Computed values

* AlGaS2Te (Pmm2, no. 25), 2 + 2 superlattice: PET-OMat-S (machine-learned potential) Hill shear modulus 18.69 GPa, Hill-averaged Young's modulus 44.74 GPa, ν_VRH 0.197, polycrystalline longitudinal sound velocity 3.711 km/s, shear sound speed (polycrystalline) 2.280 km/s, Debye temperature derived from elastic moduli 250.8 K
* Ag2ScAlO4 (P2/m), 1 + 1 superlattice: mBJ calculated band gap 2.4 eV